DD-PBE0 on HSE06 geometries gives Mg on Hf's site next to interstitial Li in monoclinic HfO2 (P21/c) (charge 0, spin 1/2, about C1 symmetry, nucleus: Hf with 7 O at 2.08 to 2.25 Å, 2.25 Å from the atom with the most spin) (remark: this charge is never the stable one; the isotropic part lacks core polarization) a ¹⁷⁷Hf Fermi contact hyperfine interaction of -14.0 MHz and a ¹⁷⁷Hf anisotropic hyperfine parameter b (A∥ = a + 2b) of -0.67 MHz.

DD-PBE0 on HSE06 geometries gives a substitutional N impurity at the O site neighboring a substitutional Sr impurity at the Hf site in ordered Hf0.5Zr0.5O2 (#7) (polar orthorhombic phase, Hf and Zr in alternate (001) planes, charge +2, spin 1/2, on the O site with 2 Hf and 1 Zr at a mean 2.11 Å, about C1 symmetry, nucleus: Hf with 7 O at 2.01 to 2.35 Å and 1 N at 2.65 Å, 2.65 Å from the atom with the most spin) (remark: the isotropic part lacks core polarization) a ¹⁷⁷Hf Fermi contact hyperfine interaction of 3.36 MHz and a ¹⁷⁷Hf anisotropic hyperfine parameter b (A∥ = a + 2b) of 0.66 MHz.

r²SCAN on HSE06 geometries gives a substitutional B impurity at the Si site neighboring a substitutional N impurity at the O site in hafnium silicate (HfSiO4) (#141) (charge -1, spin 1/2, about Cs symmetry, nucleus: Hf with 7 O at 2.11 to 2.36 Å and 1 N at 2.24 Å, 2.24 Å from the atom with the most spin) (remark: the isotropic part lacks core polarization) a ¹⁷⁷Hf Fermi contact hyperfine interaction of -22.0 MHz and a ¹⁷⁷Hf anisotropic hyperfine parameter b (A∥ = a + 2b) of -0.57 MHz.